We ran r²SCAN on P substituting for Al at the Σ5 (310)[001] symmetric tilt grain boundary in L12 Al3Sc (0.95 solute atoms per nm²) and found that its minimum P-Al distance is 2.38 angstrom, its minimum P-Sc distance is 2.62 angstrom and its additional expansion perpendicular to the boundary plane vs. the clean boundary is 0.02 angstrom.
When the reaction O-H* + Hf(OtBu)4 → O-Hf(OtBu)3* + tBuOH (Hf(OtBu)4 = tetrakis(tert-butoxo)hafnium) at a full inhibitor layer of ethanol (bound by EtOH + OH* → C2H5O* + H2O; 5.9 per nm²) on a-HfO2 with an OH site density of 6.7 sites/nm² (A = 1.19 nm², P = 10 Pa) is calculated with transition-state theory on ωB97M-V//r2SCAN+rVV10 (remark: not checked against measurements; a lower path may exist; crowded by its periodic images; from a constrained structure, not a true saddle; one patch of a glass that a learned potential made; the final products' energy is unknown; with estimated vibrations), the log10 of the net rate per site in s⁻¹ at 150 °C, ignoring competing reactions is -57.2, the log10 of the net rate per site in s⁻¹ at 250 °C, ignoring competing reactions is -47.9 and the log10 of the net rate per site in s⁻¹ at 350 °C, ignoring competing reactions is -41.5.
We ran HISS on an O vacancy near the interface of amorphous Al2O3 on amorphous InGaZnO4 (3.1 Å into the amorphous Al2O3 from interface 2, at a site bonded to 3 Al, Fermi level at the VBM of amorphous InGaZnO4, against O2 molecules) (remark: one site in one model; not checked against measurements) and found that its E_f (q = +1) is 1.85 eV and its E_f (q = 0) is 6.11 eV.
When an O vacancy holding two H (charge +1; with a neutral H atom or a hole on O) in non-crystalline InGaZnO4 is calculated with r²SCAN (remark: not checked against measurements; a learned potential made the glass; such forms are almost never the stable ones; some sites aren't minima in HSE06; most sites ionize in HSE06), the average overall EPR linewidth (standard deviation) from In, Ga and H hyperfine interactions for 5 sites is 18.0 mT, the narrowest overall EPR linewidth (standard deviation) from In, Ga and H hyperfine interactions across 5 sites is 15.5 mT, the highest root-mean-square width of the overall ESR hyperfine envelope from In, Ga and H nuclei among 5 sites is 22.7 mT and the 1σ spread among 5 sites in the standard deviation of the whole electron spin resonance pattern due to indium, gallium and hydrogen hyperfine splittings is 3.2 mT.
We ran rev-vdW-DF2 on r2SCAN+rVV10 geometries on one Fe atom on free-standing monolayer 1T-ZrS2 with one S vacancy in the upper face (remark: the same calculation in r2SCAN+rVV10 missed its lab check) and found that its binding energy at the most stable site, relative to the free atom (positive = bound) is 4.27 eV, its E_TS (through-sheet penetration, free atom = 0) is -2.28 eV, its energy at the most stable site relative to an adatom on the pristine sheet is -0.04 eV and its transition-state energy for passing through the sheet, relative to an adatom on the pristine sheet is 1.95 eV.
When aqueous Si–N bond cleavage in Si(NH2)2F-N(SiH3)2 (Si3N4 cluster model) by H2O with the assistance of H3PO4 (with 3 extra explicit water molecules and 1 M etchant, via an associative route) is calculated with ωB97M-V/SMD//B3LYP-D4 (remark: this method missed its lab check), the Gibbs free energy of association of the separated reactants into the reactant complex at 25 °C is 23.8 kJ mol⁻¹, the ΔG‡(TS1) vs. separated reactants (Si–O formation, 25 °C) is 26.1 kJ mol⁻¹, the Gibbs free energy at 25 °C of adduct intermediate Int1 referenced to the infinitely separated reactants is 8.9 kJ mol⁻¹, the Gibbs free energy change from the separated reactants to the second intermediate, an adduct, at 25 °C is -9.2 kJ mol⁻¹, the relative Gibbs energy of the third transition state (hydrogen transfer, 25 °C, separated reactants = 0) is -8.9 kJ mol⁻¹ and the free energy of adduct intermediate IM3 with respect to the isolated reactants at 25 °C is -40.2 kJ mol⁻¹.
We ran PBE0-D3(BJ)//ωB97X-D3(BJ) on gas-phase protolytic ligand exchange between TiI4 and CH3CH(CH3)OH forming Ti(CH3CH(CH3)O)I3 and HI (remark: the same calculation in ωB97M-V missed its lab check on transition metals' reaction enthalpies) and found that its reaction enthalpy ΔH_r (298 K) is -30.8 kJ mol⁻¹.
When the reaction Mo((CH3)3CN)(NH3)* → Mo((CH3)3CN)(NH2)* + H* on Mo/N-terminated β-Mo2N(001) is calculated with optB88-vdW//rev-vdW-DF2 (remark: this method puts whole depositions too far uphill; the program warned about an electronic state), the energy change of the surface reaction, each species adsorbed on its own is -1.39 eV.
When the removal of one surface atom as ZrF4(g) on initially bare m-ZrO2(-111) after substitution of 1.5 O/nm² by 2 F per O removed (1.33 nm² surface cell) is calculated with rev-vdW-DF2//r2SCAN+rVV10 (remark: not checked against measurements; an upper bound), the energy of removal at the most favourable site found, using surface ligands where any are needed is 6.83 eV.
We ran ωB97X-D3(BJ) on gaseous AlCl3(SMe2) (name: trichloro(dimethyl sulfide)aluminium) and found that its shortest Al–Cl bond length (central atom to ligand) is 2.105 angstrom, its maximum centre-to-ligand Al–Cl distance is 2.115 angstrom, its Al-S internuclear distance is 2.364 angstrom, its smallest ∠(Cl–Al–Cl) is 115 deg, its largest ∠Cl–Al–Cl is 119 deg and its smallest angle subtended at aluminum by its chlorine and sulfur neighbours is 101 deg.
We ran r²SCAN on an In atom (bonded to 6 O; 2.37 Å from the defect) at an O vacancy holding two H (charge +2; as one H on metal and a hydroxyl; the missing O was bonded to 1 In and 3 Zn; nearest metals Zn at 1.8 Å, In at 2.0 Å, Zn at 2.4 Å, Zn at 2.4 Å and In at 3.6 Å) in a-InGaZnO (In:Ga:Zn = 5:1:6) (remark: such values missed their lab check, which had only other elements; a learned potential made the glass; includes a lasting rearrangement of the glass) and found that its C_Q(¹¹⁵In) is 182 MHz and its asymmetry parameter η of the electric field gradient tensor is 0.55.
When the reaction TiCl4 → TiCl4* (between the inhibitors) at a full inhibitor layer of bis(dimethylamino)dimethylsilane (bound by SiMe2(NMe2)2 → SiC6H17N2* + ½ H2; 1.9 per nm²) on clean (0001) facet of Ru (1.57 nm² supercell) is calculated with rev-vdW-DF2//r2SCAN+rVV10 (remark: not checked against measurements; the adsorbed precursor is ionized, so this holds only at about one per cell; the inhibitors move aside, over an unknown barrier; the top may be a constrained point on the way into the layer), the barrier height measured from the adsorbed state is 0.38 eV.
When thermal ALD of TiSi2 on Si-terminated C54 TiSi2(111) using TiF4 followed by SiH3CH3 (doses: 10 Pa for 2 s then 100 Pa for 10 s, with 5 s purges) is calculated with a mean-field microkinetic model on optB88-vdW//rev-vdW-DF2 (worse than guessing on published processes) (remark: this model missed its lab check; some by-products' volatility is assumed; saturation is unsure, as dense layers rebuild the surface; no growth of TiSi2, with solid C favoured; that may be false, as this functional puts deposition too far uphill), the net Si loading per cycle at T = 100 °C is 0.00 atoms/nm², the net Ti loading per cycle at T = 100 °C is 0.00 atoms/nm², the net Si loading per cycle at T = 400 °C is 0.00 atoms/nm² and the net Ti loading per cycle at T = 400 °C is 0.00 atoms/nm².
When the reaction SiMe3(NMe2) → SiMe3* + NMe2* (dissociative adsorption) on clean α-Al2O3(0001) surface (1.37 nm² surface cell) is calculated with r2SCAN+rVV10, the Bader charge of the reacting O atom at the transition state is -1.69 e, the Bader charge of the reacting Al atom at the transition state is 2.56 e, the Bader charge of the reacting Si atom at the transition state is 2.96 e and the Bader charge of the reacting N atom at the transition state is -1.53 e.
When the etch step (*O)2SnF2 + HF(g) + H2O(g) → (*O)SnF3···*OH + H2O(g) (HF adding across the Sn-O back bond, with H2O as the proton's relay; once the site has reacted with 1 HF; Sn in place of the reacting Si atom; the site also has a dative bond to *OH) on (101)-oriented α-cristobalite SiO2 with 4.9 single surface silanol groups per square nanometer (1.63 nm² surface cell) is calculated with HSE06-D3(BJ)//r2SCAN+rVV10 (remark: not checked against measurements; a lower adsorbed state, with the proton already passed, may exist), the pre-reaction coadsorption energy of the two molecules (negative values indicate binding) is -1.32 eV.
When N_i in HZO (Pc, #7) (polar orthorhombic phase, Hf and Zr in alternate (001) planes, charge 0, at a 3-fold site of O, C1 symmetry, local vibrational mode: the only one, mainly a stretch of O-N) is calculated with r²SCAN (remark: its lab check passed, but had no case like this), the ω_harm is 1140 cm^-1, the harmonic vibrational frequency with the defect's ¹⁴N replaced by ¹⁵N is 1118 cm^-1 and the harmonic LVM frequency with one ¹⁶O located 1.35 Å from the defect N replaced by ¹⁸O is 1113 cm^-1.